{"compound": "intermetallic Fe5Pt2Pd2Ni", "space_group": "P4mm", "system": "(110)-oriented surface, 5.6 Å film", "method": "HSE12", "net magnetic moment μ [μ_B/atom]": 1.91}
{"compound": "AlSnO3 (aluminum tin oxide)", "space_group": "P-31m", "system": "Cd at the Al position, 1 in 6", "method": "r2SCAN", "length of lattice vector a [Å]": 5.057, "length of lattice vector c [Å]": 6.482, "avg. dopant–NN distance (6 neighbors) [Å]": 2.161, "volume change per atom [%]": 3.950}
{"compound": "intermetallic Sc2Ag3Ga2", "space_group": "Cmmm", "system": "(110)-oriented surface, 12.0 Å film", "method": "PBEsol", "γ_surf [J/m²]": 1.30}
{"compound": "ordered Ga0.25In0.75Sb0.25P0.5As0.25", "space_group": "Cm", "method": "OFR2", "remark": "doubtful: it includes the strain energy of another functional's geometry", "enthalpy of formation [eV atom⁻¹]": -0.25}
{"compound": "ScAgTe2 (scandium silver telluride)", "space_group": "R3m", "system": "(11-20)-oriented surface, 4.2 Å film", "method": "HSE06", "theoretical bandgap [eV]": 2.35}
{"compound": "tetradymite-type Sb2SeTe2", "system": "Pb at the Sb position, 1 in 14", "method": "r²SCAN+D3(BJ)", "length of lattice vector a [Å]": 4.193, "length of lattice vector c [Å]": 30.62, "avg. dopant–NN distance (6 neighbors) [Å]": 3.107, "volume change per atom [%]": -0.043}
{"compound": "intermetallic Ag8Sn", "space_group": "I4/mmm", "system": "(001)-oriented surface, 6.1 Å film", "method": "PBEsol", "γ_surf [J/m²]": 1.03}
{"compound": "TaSn2Pt2Se10 (tantalum tin platinum selenide)", "space_group": "P-3m1", "system": "neutral antisite Sn on the Pt sublattice, 45-atom cell, from the pure elements", "method": "optB88-vdW", "remark": "doubtful: it includes the strain energy of another functional's geometry", "energy of formation [eV]": 0.20}
{"compound": "intermetallic ScAuAg", "space_group": "I4mm", "method": "PET-OMat-S (machine-learned potential)", "Hill shear modulus [GPa]": 42.63, "polycrystalline Young's modulus (Hill) [GPa]": 112.1, "elastic stiffness coefficient c11 [GPa]": 124.3, "elastic stiffness coefficient c12 [GPa]": 93.13, "elastic stiffness coefficient c13 [GPa]": 72.95, "elastic stiffness coefficient c33 [GPa]": 185.0}
{"compound": "Sc3RhGa3Si2", "space_group": "P-62m", "system": "(10-10) surface, 5.7 Å film", "method": "HSE12", "theoretical bandgap [eV]": 0.00}
{"compound": "SrMg5Zn2", "space_group": "Immm", "system": "neutral Mg vacancy (9-fold site), 24-atom cell", "method": "HSE06", "density of states within about 0.4 eV of the Fermi energy [states/eV per atom]": 0.415}
{"compound": "Ba2AuP (barium gold phosphide)", "space_group": "R3m", "method": "HISS+SOC", "theoretical bandgap [eV]": 1.35}
{"compound": "ordered Sc2Hf0.5Ti0.5O5", "space_group": "Cm", "system": "Cd at the Sc position (site 1 of 4), 1 in 12", "method": "HSE06", "length of lattice vector a [Å]": 10.25, "b-axis length [Å]": 3.909, "length of lattice vector c [Å]": 10.43, "avg. dopant–NN distance (6 neighbors) [Å]": 2.284, "volume change per atom [%]": 1.253}
{"compound": "PbCdI4 (lead cadmium iodide)", "space_group": "C2/m", "system": "2D sheet, 1 layer", "method": "rVV10", "E_vac − E_CBM [eV]": 4.15}
{"compound": "intermetallic Mg2LaCd3", "space_group": "Amm2", "method": "SCAN", "density of states within about 0.4 eV of the Fermi energy [states/eV per atom]": 0.547}
{"compound": "TiVO4", "space_group": "P21/m", "system": "(010) surface, 3.7 Å film", "method": "HISS", "E_vac − E_CBM [eV]": 4.16}
{"compound": "intermetallic BaAu", "space_group": "Pnma", "system": "(100)-oriented surface, 16.5 Å film", "method": "HSE06", "remark": "doubtful: it includes the strain energy of another functional's geometry", "γ_surf [J/m²]": 0.52}
{"compound": "intermetallic RhAuCuZn", "space_group": "F-43m", "system": "(110)-oriented surface, 6.4 Å film", "method": "HSE06", "density of states within about 0.2 eV of the Fermi energy [states/eV per atom]": 0.252}
{"compound": "ScPd2Cu", "space_group": "P4/mmm", "system": "Cd substituting for Pd, 1 in 16", "method": "LDA", "remark": "doubtful: it includes the strain energy of another functional's geometry", "ΔE_sub [eV]": 2.43}
{"compound": "PtTiNb2S8 (platinum titanium niobium sulfide)", "space_group": "P3m1", "system": "Zr at the Nb position (site 2 of 2), 1 in 8", "method": "PET-MAD-S 1.6 (machine-learned potential)", "remark": "doubtful: it includes the strain energy of another functional's geometry", "ΔE_sub [eV]": -1.58}
{"compound": "Sc2Ti2Ge2N", "space_group": "I4/mmm", "system": "(100) surface, 6.0 Å film", "method": "HSE06", "remark": "doubtful: it includes the strain energy of another functional's geometry", "γ_surf [J/m²]": 1.72}
{"compound": "Ge2STe", "space_group": "P21/m", "system": "(110) surface, 13.1 Å film", "method": "r2SCAN", "VBM depth below vacuum [eV]": 5.00}
{"compound": "FeCo3Ge (iron cobalt germanide)", "space_group": "Cmcm", "system": "(110)-oriented surface, 7.6 Å film", "method": "r2SCAN", "γ_surf [J/m²]": 2.17}
{"compound": "Pt2TiSe3Te3", "space_group": "P3m1", "system": "Sb at the Te position (site 1 of 3), 1 in 12", "method": "BEEF-vdW", "remark": "doubtful: it includes the strain energy of another functional's geometry", "ΔE_sub [eV]": 0.11}